wurtzite ZnTe (P63mc), +3% biaxial strain in the (0001) plane by PET-MAD-S 1.6 (machine-learned potential) → strain energy per atom 15.29 meV per atom, average in-plane stress (σxx + σyy)/2 (tensile > 0) 2.738 GPa